Computed values

* triclinic C<sub>10</sub>H<sub>12</sub>IN<sub>3</sub>O (P-1): r²SCAN+rVV10 average partial charge on carbon by Bader partitioning 0.30 e, average partial charge on hydrogen by Bader partitioning 0.25 e, average partial charge on oxygen by Bader partitioning -1.25 e, average partial charge on nitrogen by Bader partitioning -1.36 e, average partial charge on iodine by Bader partitioning -0.70 e
* orthorhombic copper zinc germanide (Cu<sub>5</sub>ZnGe) (Cmmm): r2SCAN N_3d(E<sub>F</sub>) of Cu in states/(eV·Cu atom) 0.097, N_3d(E<sub>F</sub>) of Zn in states/(eV·Zn atom) 0.006, N_4s(E<sub>F</sub>) of Ge in states/(eV·Ge atom) 0.041, N_4p(E<sub>F</sub>) of Ge in states/(eV·Ge atom) 0.57
* tetragonal Li<sub>2</sub>BrCl (P-4m2): r²SCAN shifted to the HSE06 gap photon energy hν at the 1 per micron onset of direct absorption 6.49 eV, computed blueshift of the absorption onset from the bandgap 0.04 eV, photon energy hν at the 10 per micron onset of direct absorption 7.24 eV, linear absorption coefficient (direct transitions, 589 nm) 0.00 per μm, ideal solar cell efficiency η (thickness L = 0.5 μm, direct absorption) 0.0 %
* Cu2Ge3Te4 (C2/m): r²SCAN+rVV10 convex hull distance ΔE<sub>hull</sub> 125 meV atom⁻¹, cohesive energy 3.35 eV per atom, crystallographic density D<sub>x</sub> 6.55 g/cm^3, energy of formation including the spin-orbit interaction 0.043 eV per atom
* monoclinic Ac<sub>2</sub>AgP<sub>2</sub>O (C2/m): r2SCAN number of electrons in occupied 6d states per Ac atom 1.6, Ac 6d-band center vs. VBM (occupied states) -3.34 eV, number of electrons in occupied 5f states per Ac atom 0.5, Ac 5f-band center vs. VBM (occupied states) -3.09 eV, number of electrons in occupied 4d states per Ag atom 9.7, Ag 4d-band center vs. VBM (occupied states) -5.19 eV
* monoclinic magnesium palladium antimonide (MgPd<sub>3</sub>Sb<sub>2</sub>) (C2/m), Mössbauer signal from 121Sb nuclei: r2SCAN mean IS (vs. InSb) -0.02 mm/s
* hexagonal Mg-Ni-In compound Mg<sub>2</sub>Ni<sub>3</sub>In (P6<sub>3</sub>/mmc): r2SCAN Ni–Ni nearest-neighbor distance 2.36 Å, nearest-neighbour bond length d(Ni–In) 2.54 Å, Mg–Mg nearest-neighbor distance 2.86 Å
* orthorhombic gallium aluminum oxide (GaAlO<sub>3</sub>) (Pna2<sub>1</sub>): r2SCAN number of electrons in occupied 2p states per O atom 5.0, O 2p-band center vs. VBM (occupied states) -2.65 eV
* monoclinic bismuth magnesium oxide (BiMgO<sub>3</sub>) (P2<sub>1</sub>/c): r2SCAN electron effective mass along b 0.63 m₀, electron effective mass at 10° from the a axis 1.0 m₀, conduction-band effective mass at 10° from the normal to the (001) plane 3.3 m₀
* tetragonal Eu-Cu-Al compound EuCu<sub>4</sub>Al<sub>8</sub> (I4/mmm): r2SCAN d ln M/d ln V 0.02, inverse volume compressibility 106 GPa
* tetragonal Cr-Pd-In compound CrPd<sub>14</sub>In (P4/mmm): r2SCAN worst-axis resistivity scaling figure of merit ρ<sub>0</sub> × λ 10.6 ×10⁻¹⁶ Ω m², spin polarisation of the current 5 %
* cubic Zr-Ta-Ru compound ZrTaRu<sub>2</sub> (Fm-3m): r2SCAN average QTAIM atomic volume of Zr 12.2 Å³, average QTAIM atomic volume of Ta 14.6 Å³, average QTAIM atomic volume of Ru 19.4 Å³
* orthorhombic Cu-Au-Ga compound Cu<sub>3</sub>Au<sub>2</sub>Ga (Cmmm): r2SCAN ratio of absorption cross-section to particle volume for a small sphere suspended in water at wavelengths of 400 to 700 nm 24 μm²/μm³, ratio of absorption cross-section to particle volume for a small sphere suspended in water at wavelengths of 700 to 1350 nm 1.8 μm²/μm³
* tetragonal lanthanum ruthenium indium boride (LaRu<sub>2</sub>In<sub>2</sub>B) (P4/mmm): r2SCAN computed energy gap 0.00 eV
* orthorhombic Sc-Mn-Al compound ScMnAl (Amm2): r2SCAN volume magnetization μ<sub>0M</sub> 0.32 T, Fermi-level spin polarization 1 %
* orthorhombic lanthanum scandium selenide (La<sub>3</sub>ScSe<sub>6</sub>) (Cmc2<sub>1</sub>): r²SCAN+rVV10 c-axis hole effective mass 1.1 m₀, hole effective mass along the a axis 3.5 m₀, hole eff. mass (b direction) 11 m₀
* BaCu (Pnma): r2SCAN real part of the dielectric function at 633 nm -6.0, imaginary part of the dielectric function at 633 nm 11
* orthorhombic Mg-Ag-Zn compound Mg<sub>2</sub>Ag<sub>5</sub>Zn (Pbam): r2SCAN density of electronic states at ε<sub>F</sub> 0.26 per eV per atom
* orthorhombic silver copper fluoride (AgCu<sub>4</sub>F<sub>7</sub>) (Imm2): r2SCAN Pugh's ratio B/G 2.93, speed of sound (longitudinal) 3.93 km s⁻¹, shear sound velocity 1.91 km s⁻¹, Debye sound velocity v<sub>D</sub> 2.14 km s⁻¹, Debye characteristic temperature 275 K, minimum lattice thermal conductivity 0.80 W/(m·K)
* orthorhombic cobalt oxide (CoO<sub>2</sub>) (Pbcn): HSE06 computed smallest valence-to-conduction band separation at the same k-point 0.49 eV
* triclinic C<sub>20</sub>H<sub>34</sub>N<sub>4</sub>O<sub>18</sub>U<sub>2</sub> (P-1): r²SCAN+rVV10 convex hull distance ΔE<sub>hull</sub> 159 meV atom⁻¹, cohesive energy 4.81 eV per atom, crystallographic density D<sub>x</sub> 2.58 g/cm^3, energy of formation including the spin-orbit interaction -0.756 eV per atom
* tetragonal Ta-Nb-Cr-Mn compound TaNbCrMn (P4mm): r2SCAN V<sub>zz</sub> at the Mn nucleus -1.09 ×10²¹ V/m², electric field gradient asymmetry η at the manganese nucleus 0.00, Mn quadrupolar coupling magnitude 8.68 MHz, highest NQR transition frequency for Mn 2.60 MHz
* orthorhombic Sc-Pd-Zn compound Sc<sub>2</sub>Pd<sub>2</sub>Zn (Immm): r2SCAN V<sub>zz</sub> at the Sc nucleus -1.48 ×10²¹ V/m², electric field gradient asymmetry η at the scandium nucleus 0.81, Sc quadrupolar coupling magnitude 7.90 MHz, highest NQR transition frequency for Sc 1.57 MHz, V<sub>zz</sub> at the Pd nucleus 14.4 ×10²¹ V/m², electric field gradient asymmetry η at the palladium nucleus 0.37
* orthorhombic lanthanum yttrium selenide (LaYSe<sub>3</sub>) (Pnma): r²SCAN+rVV10 modulus of rigidity (G) 33.7 GPa, Young's modulus 87.3 GPa, Poisson's ratio ν 0.29, crystallographic density D<sub>x</sub> 5.89 g/cm^3, inverse volume compressibility 70.2 GPa, universal elastic anisotropy (A<sub>U</sub>) 0.52